Calculated properties

amorphous SnInAlGaOx (Sn:In:Al:Ga = 40:28:25:7) / r2SCAN+rVV10 (remark: a learned potential made the glass; this method failed its lab check; its conductivities tend to be low) / Allen-Feldman thermal conductivity at 300 K: 0.809 W/(m K) / thermal diffusivity at 300 K: 0.324 mm²/s